DFT results

Crystal & Symmetry & Functional & Mixing energy relative to Si and Ge in the C2/m structure [meV atom⁻¹] \\
\hline
Si$_5$Ge$_3$ & Cm & GFN1-xTB (tight binding) & -71.18 \\